First-principles data

crystal; symmetry; theory; density of electronic states g(E) within roughly 0.2 eV on either side of the Fermi level [states/eV per atom]; near-EF spin polarization [%]; highest spin moment of any atom [Bohr magnetons]
tetragonal Co1 Fe3 Ni4; P4/mmm; OFR2; 0.648; -48.70; 2.665